Simulation summary

Crystal  Symmetry  System  Functional  Density of states within about 0.4 eV of the Fermi energy [states/eV per atom]
Ta3InB2  P63/mmc  Nb substituting for Ta (3-fold site), 1 in 18  LDA  0.299
NiAg2Cu4  I4mm  -  HSE  0.249
Y6AsSe5  C2/m  neutral selenium vacancy (site 2 of 3), 36-atom host supercell  r²SCAN  0.469
BaLaBi  I4/mmm  neutral La interstitial, 30-atom cell  GGA-PBEsol  1.083
AlB2-type VB2  P6/mmm  tungsten on the vanadium site, 25% W-doped  GGA-PBEsol  0.416
Y4AgSeS2  P2/m  Br substituting for S (site 2 of 2), 1 in 8  HSE  0.450
ordered Hf0.25Zr1.75S  Cmc21  large pair separation  r2SCAN-L  0.511
MgIr2In  P4/mmm  neutral antisite iridium on the magnesium sublattice, 32-atom host supercell  r2SCAN+SOC  0.378